Simulation summary

Calculations on AgAu4Cu3Sn4 [C2/m] with PBEsol yield a lowest q = 0 optical phonon frequency ν_opt (minus sign if imaginary) of 20.58 cm⁻¹. Calculations on NbSi4Ti [C2/m] with PET-OMAD-S (machine-learned potential) yield a lowest q = 0 optical phonon frequency ν_opt (minus sign if imaginary) of 149.9 cm⁻¹. With PBEsol, we obtain for Rh3Ni [Pmmm] a lowest q = 0 optical phonon frequency ν_opt (minus sign if imaginary) of 132.2 cm⁻¹. With PET-OMAD-S (machine-learned potential), we obtain for HfNZr4 [P-1] a lowest q = 0 optical phonon frequency ν_opt (minus sign if imaginary) of 76.18 cm⁻¹. Calculations on CdHg2Se5Zn2 [I-4m2] with PBEsol yield a lowest q = 0 optical phonon frequency ν_opt (minus sign if imaginary) of 22.35 cm⁻¹. Calculations on YFeF6 [Fm-3m] with PBEsol yield a lowest q = 0 optical phonon frequency ν_opt (minus sign if imaginary) of 31.45 cm⁻¹. Calculations on AlInNSb [P3m1] with PBEsol yield a lowest q = 0 optical phonon frequency ν_opt (minus sign if imaginary) of 60.54 cm⁻¹. Calculations on AgAuZr2 [I4/mmm] with PET-MAD-S 1.6 (machine-learned potential) yield a lowest q = 0 optical phonon frequency ν_opt (minus sign if imaginary) of 92.30 cm⁻¹.